zincblende zinc sulfide (#216) (-1% biaxial strain parallel to (001)) was studied in PET-OMAD-S (machine-learned potential), where its total energy per atom referenced to zero strain equals 1.107 meV atom⁻¹ and its average in-plane stress (tensile positive) equals -0.926 GPa.

SiGe15 (#156) (+2% biaxial strain parallel to (0001)) was studied in Tersoff (force field), where its total energy per atom referenced to zero strain equals 10.01 meV atom⁻¹ and its average in-plane stress (tensile positive) equals 3.453 GPa.

SnGe3Si2N8 (#6) (+1% biaxial strain in (010), no Poisson relaxation) was studied in MACE-MPA-0+D3(BJ) (machine-learned potential), where its total energy per atom referenced to zero strain equals 3.075 meV atom⁻¹ and its average in-plane stress (tensile positive) equals 3.860 GPa.

Within r2SCAN, Tl6SiGeF14 (#65) (-1.2% biaxial strain parallel to (100)) is found to have a total energy per atom referenced to zero strain of 1.558 meV atom⁻¹ and an average in-plane stress (tensile positive) of -0.884 GPa.

Mg2ZnO3 (#71) (-1% biaxial strain parallel to (010)) was studied in PET-MAD-S 1.6 (machine-learned potential), where its total energy per atom referenced to zero strain equals 1.829 meV atom⁻¹ and its average in-plane stress (tensile positive) equals -3.205 GPa.

Within PBE+SOC, wurtzite beryllium telluride (under uniaxial strain of +1.5% in the [11-20] direction, other dimensions fixed) is found to have a total energy per atom referenced to zero strain of 2.889 meV atom⁻¹ and a uniaxial stress (tension positive) of 2.537 GPa.

Within MACE-MPA-0 (machine-learned potential), SrMnBi2 (I-4m2) (+1.5% uniaxial strain along [110]) is found to have a total energy per atom referenced to zero strain of 0.963 meV atom⁻¹ and a uniaxial stress (tension positive) of 0.672 GPa.

Within PET-OMat-S (machine-learned potential), V4Co4N (#44) (under uniaxial strain of -3% in the [010] direction, other dimensions fixed) is found to have a total energy per atom referenced to zero strain of 9.478 meV atom⁻¹ and a uniaxial stress (tension positive) of -9.559 GPa.

V2GeO4F2 (#62) (+2% biaxial strain in (100), no Poisson relaxation) was studied in PET-OMat-S (machine-learned potential), where its total energy per atom referenced to zero strain equals 6.108 meV atom⁻¹ and its average in-plane stress (tensile positive) equals 3.942 GPa.

Within SevenNet-0 (machine-learned potential), SnGe2Si2 (#8) (+1% biaxial strain parallel to (001)) is found to have a total energy per atom referenced to zero strain of 1.204 meV atom⁻¹ and an average in-plane stress (tensile positive) of 0.794 GPa.

YSc4N5 (#71) (shear strain of +3% between the [100] and [010] directions) was studied in PBEsol, where its total energy per atom referenced to zero strain equals 5.132 meV atom⁻¹ and its stress in shear equals 4.634 GPa.

A 2D form of Hf2TiSe6 (uniaxially strained in-plane by -1%, normal to a shortest lattice vector) was studied in PET-OMat-S (machine-learned potential), where its total energy per atom referenced to zero strain equals 0.745 meV atom⁻¹ and its uniaxial stress as force per unit width (positive for tension) equals -0.616 N/m.

Within PBEsol, Pb2O3 (Cmcm) (+2% uniaxial strain along [100]) is found to have a total energy per atom referenced to zero strain of 3.308 meV atom⁻¹ and a uniaxial stress (tension positive) of 3.693 GPa.

Hf8N5 (#115) (+2.4% [001] uniaxial strain) was studied in r2SCAN (remark: doubtful), where its total energy per atom referenced to zero strain equals 6.986 meV atom⁻¹.

CaAl2Si2 (#164) (+3% biaxial strain in (0001), no Poisson relaxation) was studied in SevenNet-0 (machine-learned potential), where its total energy per atom referenced to zero strain equals 14.37 meV atom⁻¹ and its average in-plane stress (tensile positive) equals 3.408 GPa.

Within PET-MAD-S 1.6 (machine-learned potential), Ti2SiGe (#12) (+2.4% biaxial strain in (001), no Poisson relaxation) is found to have a total energy per atom referenced to zero strain of 14.15 meV atom⁻¹ and an average in-plane stress (tensile positive) of 5.897 GPa.

Within GFN1-xTB (tight binding), a 2D form of WMoS4 (in-plane strain: +4%, biaxial) is found to have a total energy per atom referenced to zero strain of 34.58 meV atom⁻¹ and an average in-plane stress (tensile positive) of 4.244 N/m.

Fe2Pt2PdNi3 (#25) (-1.5% [001] uniaxial strain) was studied in PET-OMat-S (machine-learned potential), where its total energy per atom referenced to zero strain equals 1.354 meV atom⁻¹ and its uniaxial stress (tension positive) equals -2.143 GPa.

InGa2AlO6 (Cm) (+1.5% shear strain between [001] and [010]) was studied in MACE-MPA-0 (machine-learned potential), where its total energy per atom referenced to zero strain equals 0.311 meV atom⁻¹ and its stress in shear equals 0.573 GPa.

Within PET-OMAD-S+D3(BJ) (machine-learned potential), Sn5S3Se7 (#8) (shear strain of +2.4% between the [010] and [100] directions) is found to have a total energy per atom referenced to zero strain of 1.511 meV atom⁻¹ and a stress in shear of 0.870 GPa.

Within PBEsol, Cu2ZnSnS4 (I-4) (+2% biaxial strain in the (001) plane, other dimensions held) is found to have a total energy per atom referenced to zero strain of 7.415 meV atom⁻¹ and an average in-plane stress (tensile positive) of 3.117 GPa.

21R-silicon carbide (#160) (under uniaxial strain of +1% in the [0001] direction, other dimensions fixed) was studied in PBEsol, where its total energy per atom referenced to zero strain equals 1.709 meV atom⁻¹ and its uniaxial stress (tension positive) equals 5.339 GPa.

Within PET-OMat-S (machine-learned potential), Nb4TaVC2N4 (Cm) (+1% uniaxial strain along [100]) is found to have a total energy per atom referenced to zero strain of 1.815 meV atom⁻¹ and a uniaxial stress (tension positive) of 5.027 GPa.

MgZnO2 (#31) (+3% [001] uniaxial strain) was studied in rigid-ion Morse (force field), where its total energy per atom referenced to zero strain equals 2.700 meV atom⁻¹ and its uniaxial stress (tension positive) equals 2.690 GPa.

Within PET-OMat-S (machine-learned potential), Pb2SnS2Te (#71) (-1.5% biaxial strain parallel to (001)) is found to have a total energy per atom referenced to zero strain of 3.231 meV atom⁻¹ and an average in-plane stress (tensile positive) of -1.180 GPa.

Ti5CN4 (R-3m) (-2% biaxial strain in the (0001) plane) was studied in GFN1-xTB (tight binding), where its total energy per atom referenced to zero strain equals 9.095 meV atom⁻¹ and its average in-plane stress (tensile positive) equals -8.889 GPa.

FePtPdNi (#47) (-1.5% biaxial strain parallel to (010)) was studied in EAM (force field), where its total energy per atom referenced to zero strain equals 3.438 meV atom⁻¹ and its average in-plane stress (tensile positive) equals -2.931 GPa.

Li2H6SeSO10 (P1) (-0.8% biaxial strain in the (010) plane) was studied in PBEsol, where its total energy per atom referenced to zero strain equals 0.212 meV atom⁻¹ and its average in-plane stress (tensile positive) equals -0.465 GPa.

Within MACE-MPA-0+D3(BJ) (machine-learned potential), PbHgTe2 (#160) (+3.6% biaxial strain parallel to (0001)) is found to have a total energy per atom referenced to zero strain of 12.51 meV atom⁻¹ and an average in-plane stress (tensile positive) of 1.384 GPa.

Within PBE, MgZnSe2 (#156) (-1% [1-100] uniaxial strain) is found to have a total energy per atom referenced to zero strain of 0.457 meV atom⁻¹ and a uniaxial stress (tension positive) of -0.547 GPa.

β-silicon nitride (+1% biaxial strain parallel to (10-10)) was studied in PET-MAD-S 1.6 (machine-learned potential), where its total energy per atom referenced to zero strain equals 2.986 meV atom⁻¹ and its average in-plane stress (tensile positive) equals 4.531 GPa.

bismuth antimonide (BiSb) (#160) (under uniaxial strain of +4.5% in the [0001] direction, other dimensions fixed) was studied in PBEsol, where its total energy per atom referenced to zero strain equals 8.236 meV atom⁻¹ and its uniaxial stress (tension positive) equals 1.596 GPa.